* Ba2N2Te in C2/m: HSE06 lowest zone-center optical phonon frequency (negative if imaginary) 64.58 cm-1
* NiTi2W in #225, +0.5% uniaxial strain along [001]: PBEsol lowest zone-center optical phonon frequency (negative if imaginary) 187.9 cm-1
* Cu2Lu2S3Se3Sr2 in #8, +3% uniaxial strain along [010]: r2SCAN lowest zone-center optical phonon frequency (negative if imaginary) 52.11 cm-1, ⟨ε_∞⟩ 6.364, direction-averaged n(0) 2.523
* Bi4CdGa4Te in #160, +1.5% biaxial strain in the (11-20) plane: r2SCAN lowest zone-center optical phonon frequency (negative if imaginary) 22.70 cm-1
* C3Ca3Se in #187, -0.75% uniaxial strain along [0001]: HSE06 lowest zone-center optical phonon frequency (negative if imaginary) 89.01 cm-1
* ordered W0.25Mo0.75Se2 in #187, +1.5% uniaxial strain along [11-20]: r2SCAN+D3(BJ) lowest zone-center optical phonon frequency (negative if imaginary) 16.38 cm-1
* BMgPdRh2 in #123: PBEsol lowest zone-center optical phonon frequency (negative if imaginary) 108.3 cm-1, phonon-limited basal-plane resistivity at 300 K 40.18 μΩ·cm, phonon contribution to the c-axis resistivity at 300 K 40.39 μΩ·cm, EPC constant λ 0.589, electron mean free path (EMFP) at 300 K 3.661 nm
* TaV2Mo5 in I4/mmm: PBEsol lowest zone-center optical phonon frequency (negative if imaginary) 145.6 cm-1
* Nb4Mo3Pt in Pmmm, +4.5% biaxial strain in the (001) plane: MACE-MPA-0 (machine-learned potential) lowest zone-center optical phonon frequency (negative if imaginary) 68.06 cm-1
* Pd3Zn in #139: HSE06 lowest zone-center optical phonon frequency (negative if imaginary) 127.9 cm-1
* F6In2MnZn in #225, +2% biaxial strain in the (110) plane, other dimensions held: PBEsol lowest zone-center optical phonon frequency (negative if imaginary) -36.87 cm-1
* HgS3Zn2 in #186: PBEsol lowest zone-center optical phonon frequency (negative if imaginary) 22.51 cm-1
* ZrCoNiZn in F-43m, +0.5% uniaxial strain along [111]: HSE06 lowest zone-center optical phonon frequency (negative if imaginary) 163.0 cm-1
* As4Au2Ba3Hg2 in #164: PBEsol lowest zone-center optical phonon frequency (negative if imaginary) 20.63 cm-1
* Ir5Pt in #65, +2% biaxial strain in the (001) plane, other dimensions held: r2SCAN lowest zone-center optical phonon frequency (negative if imaginary) 88.93 cm-1
* NaInS2 in C2: PET-MAD-S 1.6 (machine-learned potential) lowest zone-center optical phonon frequency (negative if imaginary) 54.40 cm-1
* In3NSb2 in #119: PBEsol lowest zone-center optical phonon frequency (negative if imaginary) 23.22 cm-1
* Ga2NAs in P3m1, +1.5% biaxial strain in the (11-20) plane, other dimensions held: r2SCAN lowest zone-center optical phonon frequency (negative if imaginary) 55.04 cm-1
* BeS3Te2Zn4 in #160, +2% biaxial strain in the (10-10) plane, other dimensions held: PBEsol lowest zone-center optical phonon frequency (negative if imaginary) 35.19 cm-1
* In2Sn in C2/m: r2SCAN lowest zone-center optical phonon frequency (negative if imaginary) 23.22 cm-1
* ordered Mg0.25Zn0.75S in #12: PBEsol lowest zone-center optical phonon frequency (negative if imaginary) -29.25 cm-1
* Ga2O4Sr in #11, on the lattice of SrIn2O4: r2SCAN lowest zone-center optical phonon frequency (negative if imaginary) -169.8 cm-1, ⟨ε_∞⟩ 3.794, direction-averaged n(0) 1.948
* InN4ScY2 in #123: PBEsol lowest zone-center optical phonon frequency (negative if imaginary) -149.2 cm-1
* AsGa6P2Sb3 in #12: r2SCAN lowest zone-center optical phonon frequency (negative if imaginary) 57.99 cm-1
* rock-salt InTe, +3% shear strain between [001] and [110]: SevenNet-l3i5 (machine-learned potential) lowest zone-center optical phonon frequency (negative if imaginary) 85.88 cm-1
* AlAs2GaIn2Sb2 in #6, +1.5% biaxial strain in the (001) plane: r2SCAN lowest zone-center optical phonon frequency (negative if imaginary) 45.34 cm-1
* PdTa in #129, +3% biaxial strain in the (001) plane: vdW-DF3-opt1 lowest zone-center optical phonon frequency (negative if imaginary) 122.5 cm-1
* AsMoP in #36, -2.25% biaxial strain in the (001) plane, other dimensions held: r2SCAN lowest zone-center optical phonon frequency (negative if imaginary) 153.7 cm-1
* ordered Ta0.25Nb0.75C in #221: PBEsol lowest zone-center optical phonon frequency (negative if imaginary) 171.6 cm-1
* wurtzite BeTe in P63mc, -0.75% biaxial strain in the (11-20) plane: r2SCAN lowest zone-center optical phonon frequency (negative if imaginary) 69.23 cm-1, average lattice thermal conductivity at 300 K 65.83 W/mK, in-plane (⊥ c) lattice thermal conductivity at 300 K 66.17 W/mK, phonon thermal conductivity along the c-axis at 300 K 65.14 W/mK, Tr(κ_L)/3 at 300 K with zero isotopic mass variance 134.0 W/mK
* Br2HfI4Na2 in #12: r2SCAN lowest zone-center optical phonon frequency (negative if imaginary) 14.22 cm-1
* phi-AgIn2 in I4/mcm, -3% biaxial strain in the (001) plane, other dimensions held: PBEsol lowest zone-center optical phonon frequency (negative if imaginary) 55.83 cm-1